| Crystal | System | Theory | Al 3p component of the MO hosting the attached electron after anion rearrangement [%] | Al 3s component of the MO hosting the attached electron after anion rearrangement [%] | H 1s component of the MO hosting the attached electron after anion rearrangement [%] | Weight of the added electron's orbital outside the occupied free-atom shells after rearrangement of the anion [%] | Square root of the mean-square radius of the rearranged anion's excess-electron orbital [angstrom] |
|---|---|---|---|---|---|---|---|
| gaseous [AlH3]2 | name: aluminium trihydride dimer | ωB97M-V//ωB97X-D3(BJ) | 70 | 15 | 10 | 5 | 2.1 |